## tetragonal hafnium(IV) silicate (space group I41/amd), La_Hf-V_O associate, charge 0, spin 1/2, about Cs symmetry, nucleus: O with 1 Si at 1.64 Å and 2 Hf at 2.11 to 2.32 Å, 3.29 Å from the atom with the most spin, mean of 2 alike
DD-PBE0 on HSE06 geometries results
remark: this charge is never the stable one; the sign means little, as η is near 1
CQ(¹⁷O): -3.03 MHz

## bilayer of GaSe-type Ga2SSe (Se-Ga-Ga-S from the bottom) on SnS2 in AbC CaaC stacking, stacking sequence read from the bottom up, capital letters denote anions, lattice-matched by strain
HSE06-D3(BJ) on r2SCAN+rVV10 geometries results
remark: not checked against measurements; sensitive to the layer spacing, which this method didn't relax
energy relative to AbC AbbA stacking: 106.99 meV per unit cell

## a free-standing (101) film of 6 cation layers cut from tetragonal (P42/nmc) ZrO2, indexed on a 3.6 × 3.6 × 5.2 Å cell, bare, doped with 1 La for Zr and 1 F for O per 45 Å² cell, dopants in the middle layers
r2SCAN on r2SCAN+rVV10 geometries results
remark: not checked against measurements
La solution energy with hexagonal La2O3 and HF as sources and monoclinic ZrO2 and H2O as sinks: -0.784 eV per La
magnitude of the doping-induced change in the vacuum-level step: 0.22 eV

## interstitial H near the interface of Si3N4 on the polar faces of Al0.25Ga0.75N, 5.7 Å into the amorphous Si3N4 from interface 2, the N face, (000-1), of Al0.25Ga0.75N against Si3N4, bonded to 1 N at charge +1, bonded to 1 Si at charge -1
HSE06 results
remark: one site in one model; shallow levels aren't counted; the defect moves or rebonds away from this site; its depth differs with its charge
energetically favoured charge state with EF at the top of the Al0.25Ga0.75N valence band: 1 e
stable charge state at the CBM of Al0.25Ga0.75N: -1 e

## pristine (10-10)-oriented slab of wurtzite-phase ZnO, surface Zn atom (bonded to 3 O, and to O of the adsorbate; 0.1 Å above the adsorbate-free surface's top heavy atom) beside reacted acetic acid (split into C2H3O2 (on Zn) and H (on O)), θ = 0.75 nm⁻²
HSE06 ΔSCF on r2SCAN+rVV10 geometries results
remark: other products may be lower
Zn 2p3/2 chemical shift referenced to the substrate's own Zn 2p3/2 line: -0.02 eV

## monoclinic hafnium(IV) oxide (space group P21/c), Sc_Hf-Si_Hf associate, charge 0, spin 1/2, about C1 symmetry, nucleus: Hf with 7 O at 2.03 to 2.25 Å, 2.21 Å from the atom with the most spin
HSE06 results
remark: a lower, rearranged state exists
net unpaired spin inside the atomic Voronoi polyhedron: -0.016 electrons
atomic s spin population ρs (PAW sphere): -0.001 electrons
PAW-sphere p spin population of the atom: -0.001 electrons
d-projected spin magnetization within the atom's PAW sphere: -0.015 electrons

## additional Cl atom in a-Ir45Ta55, average over simulation cells, lowest-energy site half occupied, in equilibrium with Cl2 treated as an ideal gas
RPBE on rescaled r2SCAN geometries results
remark: not checked against measurements; the glass itself settled at a site, which makes this unsure; a most stable site has a host atom moved to another place, and a lower one may have been missed; a site's energy may be too low, if the glass itself settled; a learned potential made the glass
log₁₀[p_gas(25 °C)/bar]: 50.0
log₁₀[p_gas(100 °C)/bar]: 41.9
log₁₀[p_gas(400 °C)/bar]: 27.3

## α-Ga2O3 (R-3c) with 1.56 at.% of the Ga sublattice occupied by W (6.5×10^20 cm^-3), neutral dopants on a regular lattice, r2SCAN cell of the dopant-free crystal, SOC off
r²SCAN results
remark: not checked against measurements
calculated intrinsic band gap of the host material: 3.513 eV

## a-GaZnO (Ga:Zn = 5:1), Ga atom (neighbours O at 1.83, 1.84, 1.85 and 1.88 Å; nearest metal Ga at 2.96 Å; 2.44 Å from the defect) at interstitial H (charge +1; as a hydroxyl; nearest metals Ga at 2.4 Å, Ga at 2.4 Å, Ga at 2.8 Å, Zn at 2.9 Å and Ga at 3.0 Å)
LAK ΔSCF on r2SCAN geometries results
remark: not checked against measurements; a learned potential made the glass; without the cell's charged background, about 0.2 eV higher per unit of positive charge
Ga 2p BE shift vs. mean Ga BE of the defect-free film: 0.52 eV

## single Ge atom adsorbed on Co(0001)
transition-state theory on RPBE results
remark: the same calculation in r2SCAN+rVV10 missed its lab check on barriers; the prefactor is assumed, and may be tenfold off; only a scale, as the barrier is under 3 kT
single-path hopping rate in the most favourable direction at 25 °C: 2.3e+12 s⁻¹
single-path hopping rate in the most favourable direction at 100 °C: 3.6e+12 s⁻¹
single-path hopping rate in the most favourable direction at 250 °C: 6.3e+12 s⁻¹
single-path hopping rate in the most favourable direction at 400 °C: 9.1e+12 s⁻¹

## a-GaZnO (Ga:Zn = 1:1), O atom (of a hydroxyl; neighbours Ga at 1.88 Å (which has 5 O), Zn at 2.02 Å (4 O); H at 0.994 Å; 0.99 Å from the defect) at interstitial H (charge +1; as a hydroxyl; nearest metals Zn at 2.2 Å, Ga at 2.3 Å, Zn at 2.4 Å, Zn at 2.6 Å and Ga at 2.6 Å), broadening of 1 eV, energy axis shifted so the ZnO peak matches experiment
LAK with a full core hole on r2SCAN geometries results
remark: such values missed their lab check; a learned potential made the glass
oxygen K-edge XAS onset (0.25 Mb cross-section threshold): 533.91 eV
normalized first moment of the O K-edge XAS spectrum over 528–548 eV: 539.46 eV
X-ray energy at which the O K-edge absorption has its only peak: 538.7 eV

## reaction Ru(cymene)(chd)* → Ru(chd)* + cymene* on Ru(10-15), chd: 1,3-cyclohexadiene, cymene: p-cymene
r2SCAN+rVV10//rev-vdW-DF2 results
remark: the same calculation in rev-vdW-DF2 missed its lab check; an adsorbate's ring lies on the surface, and has nearly left its metal; the barrier may be too low, as DFT didn't follow the whole path
transition-state energy relative to the adsorbed reactant: 0.67 eV